HSE12s run on SSeSr₆Te₄ (space group C2/m) (remark: doubtful: it includes the strain energy of another functional's geometry) finished: mixing enthalpy with respect to C2/m Sr₆S₅Se and C2/m Sr₆Te₅Se = 24.68 meV atom⁻¹